First-principles data

According to r2SCAN+rVV10, C₁₈H₁₄BrN in P1, No. 1 has a mean C Bader volume of 10.9 Å^3, a mean H Bader volume of 6.4 Å^3, a mean N Bader volume of 23.3 Å^3 and a mean Br Bader volume of 38.3 Å^3.

At the r2SCAN+rVV10 level, Sr₅Au₂N₂ in C2/m, No. 12 shows a mean Sr Bader volume of 25.5 Å^3, a mean Au Bader volume of 41.3 Å^3 and a mean N Bader volume of 25.6 Å^3.

At the r2SCAN level, Y2NiPdC in P4/mmm shows a mean Y Bader volume of 15.1 Å^3, a mean Ni Bader volume of 16.4 Å^3, a mean Pd Bader volume of 28.8 Å^3 and a mean C Bader volume of 13.3 Å^3.

According to r2SCAN, YFe in Cmcm, No. 63 has a mean Y Bader volume of 18.3 Å^3 and a mean Fe Bader volume of 25.8 Å^3.

At the r2SCAN level, La₅Ru₃ in P1̄, No. 2 shows a mean La Bader volume of 25.7 Å^3 and a mean Ru Bader volume of 29.0 Å^3.

At the r2SCAN+rVV10 level, C₁₅H₁₅ClCuN₃ in Cmc2₁, No. 36 shows a mean N Bader volume of 13.3 Å^3, a mean H Bader volume of 6.3 Å^3, a mean Cu Bader volume of 13.0 Å^3, a mean C Bader volume of 11.7 Å^3 and a mean Cl Bader volume of 31.1 Å^3.

At the r2SCAN level, Ba2Zn4InSn3 in P-4m2 shows a mean Ba Bader volume of 27.6 Å^3, a mean Zn Bader volume of 19.8 Å^3, a mean In Bader volume of 27.4 Å^3 and a mean Sn Bader volume of 30.8 Å^3.

According to r2SCAN, Mg16Al13 in Cm has a mean Mg Bader volume of 8.1 Å^3 and a mean Al Bader volume of 33.6 Å^3.

According to r2SCAN+U, UNb₃O₁₀ in Fddd, No. 70 has a mean U Bader volume of 16.4 Å^3, a mean Nb Bader volume of 9.0 Å^3 and a mean O Bader volume of 14.7 Å^3.

According to r2SCAN+rVV10, Ca₄AsBr₅ in C2/m, No. 12 has a mean Ca Bader volume of 14.0 Å^3, a mean As Bader volume of 40.5 Å^3 and a mean Br Bader volume of 41.0 Å^3.

According to r2SCAN, Sc6PdZn5 in Cmmm has a mean Sc Bader volume of 12.0 Å^3, a mean Pd Bader volume of 28.1 Å^3 and a mean Zn Bader volume of 24.0 Å^3.

According to r2SCAN+rVV10, PbO in Cmcm, No. 63 has a mean Pb Bader volume of 24.5 Å^3 and a mean O Bader volume of 13.7 Å^3.

At the r2SCAN level, Ba6Pt2AgAu in R3 shows a mean Ba Bader volume of 37.6 Å^3, a mean Pt Bader volume of 45.9 Å^3, a mean Ag Bader volume of 52.7 Å^3 and a mean Au Bader volume of 50.8 Å^3.

At the r2SCAN level, Au₈Al₃ in R3̄c, No. 167 shows a mean Au Bader volume of 20.6 Å^3 and a mean Al Bader volume of 6.5 Å^3.

At the r2SCAN+rVV10 level, NaCl-type GdSb shows a mean Gd Bader volume of 19.3 Å^3 and a mean Sb Bader volume of 41.3 Å^3.

At the r2SCAN level, CoAlSi in P2₁/m, No. 11 shows a mean Co Bader volume of 17.3 Å^3, a mean Al Bader volume of 7.0 Å^3 and a mean Si Bader volume of 15.9 Å^3.

At the r2SCAN level, K₃Hg₂Cl₂F₅ in I4/mmm, No. 139 shows a mean K Bader volume of 21.2 Å^3, a mean Hg Bader volume of 17.6 Å^3, a mean Cl Bader volume of 35.8 Å^3 and a mean F Bader volume of 16.0 Å^3.

According to r2SCAN, Ac2MgH8 in Imm2 has a mean Ac Bader volume of 22.8 Å^3, a mean Mg Bader volume of 6.3 Å^3 and a mean H Bader volume of 10.0 Å^3.

At the r2SCAN level, NaCa2PuS4 in P2/m shows a mean Na Bader volume of 9.0 Å^3, a mean Ca Bader volume of 13.4 Å^3, a mean Pu Bader volume of 20.7 Å^3 and a mean S Bader volume of 32.4 Å^3.

At the r2SCAN+rVV10 level, Cs₅CuP₂ in P6₃/mmc, No. 194 shows a mean Cs Bader volume of 39.3 Å^3, a mean Cu Bader volume of 23.4 Å^3 and a mean P Bader volume of 42.1 Å^3.

At the r2SCAN level, HfWMn₂ in Fm3̄m, No. 225 shows a mean Hf Bader volume of 12.3 Å^3, a mean W Bader volume of 17.9 Å^3 and a mean Mn Bader volume of 13.2 Å^3.

At the r2SCAN+rVV10 level, KYbSe2 in R-3m shows a mean K Bader volume of 21.2 Å^3, a mean Yb Bader volume of 15.4 Å^3 and a mean Se Bader volume of 37.8 Å^3.

At the r2SCAN level, Cs₂OsF₆ in I4/mmm, No. 139 shows a mean Cs Bader volume of 34.9 Å^3, a mean Os Bader volume of 11.7 Å^3 and a mean F Bader volume of 16.1 Å^3.

At the r2SCAN level, ordered CoAs₀.₂₅P₀.₇₅ in Pm, No. 6 shows a mean Co Bader volume of 9.7 Å^3, a mean As Bader volume of 14.7 Å^3 and a mean P Bader volume of 13.6 Å^3.

At the r2SCAN+rVV10 level, KAgThS₃ in Cmcm, No. 63 shows a mean K Bader volume of 21.3 Å^3, a mean Ag Bader volume of 19.9 Å^3, a mean Th Bader volume of 20.6 Å^3 and a mean S Bader volume of 30.6 Å^3.

According to r2SCAN, MgZr₂Rh in P4mm, No. 99 has a mean Mg Bader volume of 7.1 Å^3, a mean Zr Bader volume of 21.9 Å^3 and a mean Rh Bader volume of 27.8 Å^3.

According to r2SCAN, BaCa₆O(PO₄)₄ in R3̄m, No. 166 has a mean Ba Bader volume of 24.1 Å^3, a mean Ca Bader volume of 11.7 Å^3, a mean P Bader volume of 2.8 Å^3 and a mean O Bader volume of 15.2 Å^3.

At the r2SCAN level, Sr₂RhZn₃Ge₄ in P4̄m2, No. 115 shows a mean Sr Bader volume of 18.6 Å^3, a mean Rh Bader volume of 21.8 Å^3, a mean Zn Bader volume of 16.6 Å^3 and a mean Ge Bader volume of 22.5 Å^3.

At the r2SCAN level, Sc₃Fe₂Ge₄ in P1̄, No. 2 shows a mean Sc Bader volume of 11.6 Å^3, a mean Fe Bader volume of 13.8 Å^3 and a mean Ge Bader volume of 23.0 Å^3.

According to r2SCAN, FeCo₇Rh₂ in P1̄, No. 2 has a mean Fe Bader volume of 10.7 Å^3, a mean Co Bader volume of 11.0 Å^3 and a mean Rh Bader volume of 15.1 Å^3.

According to r2SCAN+rVV10, Sr₂RhPd₃Bi₄ in P4̄m2, No. 115 has a mean Sr Bader volume of 20.4 Å^3, a mean Rh Bader volume of 23.6 Å^3, a mean Pd Bader volume of 23.7 Å^3 and a mean Bi Bader volume of 28.2 Å^3.

At the r2SCAN level, Ca₂Cu₃ in Cmce, No. 64 shows a mean Ca Bader volume of 15.1 Å^3 and a mean Cu Bader volume of 22.9 Å^3.